Simulation summary

1. amorphous In-Ga oxide (In:Ga = 1:2), O atom (bonded to 2 In and 1 Ga; 2.58 Å from the defect) at an O vacancy (charge +2; the missing O was bonded to 2 In and 1 Ga; nearest metals In at 2.1 Å, Ga at 2.2 Å, In at 2.5 Å, In at 2.9 Å and In at 3.1 Å): DFT-r2SCAN (remark: not checked against measurements; a learned potential made the glass; includes a lasting rearrangement of the glass; without the cell's charged background, about 0.2 eV higher per unit of positive charge; with the core hole its sign may differ) initial-state O 1s binding-energy shift (relative to its element's mean in the defect-free film) 0.27 eV, initial-state O 1s binding-energy shift (relative to the same atom without the defect) 0.37 eV
2. amorphous In-Ga-Zn-O (In:Ga:Zn = 2:1:1), O atom (neighbours In at 2.05 Å (which has 5 O), In at 2.09 Å (6 O), In at 2.19 Å (6 O); 2.94 Å from the defect) at an O vacancy (charge 0; the missing O was bonded to 1 In, 2 Ga and 1 Zn; nearest metals Ga at 1.6 Å, Ga at 1.6 Å, In at 2.2 Å, Zn at 2.4 Å and In at 3.7 Å): DFT-r2SCAN (remark: not checked against measurements; a learned potential made the glass; with the core hole its sign may differ) initial-state O 1s binding-energy shift (relative to its element's mean in the defect-free film) 0.17 eV, initial-state O 1s binding-energy shift (relative to the same atom without the defect) 0.26 eV
3. amorphous indium-zinc oxide (1:1 In:Zn), O atom (bonded to 2 In and 2 Zn; 3.21 Å from the defect) at interstitial H (charge +1; as a hydroxyl; nearest metals Zn at 2.5 Å, Zn at 2.5 Å, In at 2.6 Å, Zn at 2.9 Å and Zn at 2.9 Å): DFT-r2SCAN (remark: not checked against measurements; a learned potential made the glass; without the cell's charged background, about 0.2 eV higher per unit of positive charge; with the core hole its sign may differ) initial-state O 1s binding-energy shift (relative to its element's mean in the defect-free film) 0.07 eV, initial-state O 1s binding-energy shift (relative to the same atom without the defect) 0.01 eV
4. amorphous gallium-zinc oxide (2:1 Ga:Zn), O atom (bonded to 2 Ga and 1 Zn; 2.69 Å from the defect) at interstitial H (charge -1; as H on metal; nearest metals Ga at 1.5 Å, Ga at 2.5 Å, Ga at 2.8 Å, Ga at 3.0 Å and Ga at 3.1 Å): DFT-r2SCAN (remark: not checked against measurements; a learned potential made the glass; usually not the lowest form at this charge; without the cell's charged background, about 0.2 eV higher per unit of positive charge; with the core hole its sign may differ) initial-state O 1s binding-energy shift (relative to its element's mean in the defect-free film) -0.21 eV, initial-state O 1s binding-energy shift (relative to the same atom without the defect) -0.02 eV
5. amorphous InGaZnO4 of low density (5.53 g/cm³), O atom (bonded to 1 Ga and 3 Zn; 3.76 Å from the defect) at interstitial H (charge +1; as a hydroxyl; nearest metals Ga at 2.3 Å, Zn at 2.4 Å, Zn at 2.5 Å, Zn at 2.5 Å and Ga at 2.9 Å): DFT-r2SCAN (remark: not checked against measurements; a learned potential made the glass; without the cell's charged background, about 0.2 eV higher per unit of positive charge; with the core hole its sign may differ) initial-state O 1s binding-energy shift (relative to its element's mean in the defect-free film) 0.17 eV, initial-state O 1s binding-energy shift (relative to the same atom without the defect) 0.23 eV
6. amorphous In-Ga-Zn-O (In:Ga:Zn = 2:3:1), O atom (of a hydroxyl; neighbours Ga at 1.89 Å (which has 5 O), In at 2.10 Å (6 O), Zn at 2.27 Å (5 O); H at 0.990 Å; 0.99 Å from the defect) at interstitial H (charge +1; as a hydroxyl; nearest metals Ga at 2.4 Å, Ga at 2.5 Å, Ga at 2.6 Å, In at 2.8 Å and Zn at 2.8 Å): DFT-r2SCAN (remark: not checked against measurements; a learned potential made the glass; without the cell's charged background, about 0.2 eV higher per unit of positive charge; with the core hole its sign may differ) initial-state O 1s binding-energy shift (relative to its element's mean in the defect-free film) 0.70 eV, initial-state O 1s binding-energy shift (relative to the same atom without the defect) 0.73 eV
7. amorphous indium-gallium oxide (1:5 In:Ga), O atom (bonded to 2 Ga; 3.16 Å from the defect) at interstitial H (charge +1; as a hydroxyl; nearest metals Ga at 2.4 Å, Ga at 2.5 Å, Ga at 2.6 Å, Ga at 2.8 Å and Ga at 3.1 Å): DFT-r2SCAN (remark: not checked against measurements; a learned potential made the glass; includes a lasting rearrangement of the glass; without the cell's charged background, about 0.2 eV higher per unit of positive charge; with the core hole its sign may differ) initial-state O 1s binding-energy shift (relative to its element's mean in the defect-free film) -0.99 eV, initial-state O 1s binding-energy shift (relative to the same atom without the defect) 0.06 eV
8. amorphous gallium-zinc oxide (1:1 Ga:Zn), O atom (bonded to 1 Ga and 2 Zn; 2.19 Å from the defect) at interstitial H (charge -1; as a hydroxyl; nearest metals Zn at 2.4 Å, Zn at 2.4 Å, Zn at 2.6 Å, Zn at 2.7 Å and Zn at 3.2 Å): DFT-r2SCAN (remark: not checked against measurements; a learned potential made the glass; metals trap two of the electrons; includes a lasting rearrangement of the glass; without the cell's charged background, about 0.2 eV higher per unit of positive charge; with the core hole its sign may differ) initial-state O 1s binding-energy shift (relative to its element's mean in the defect-free film) -0.25 eV, initial-state O 1s binding-energy shift (relative to the same atom without the defect) 0.31 eV